Computed values

MnFe$_{2}$PtNi$_{12}$ (I4/mmm)
functional: DFT-PBEsol
average DOS within approximately ±0.4 eV of the Fermi level: 1.032 states/eV per atom
spin polarization P close to the Fermi level: -37.12 %
largest on-site spin moment: 3.376 Bohr magnetons

RbCrSe$_{2}$ (P-3m1)
functional: DFT (r2SCAN)
largest on-site spin moment: 3.210 Bohr magnetons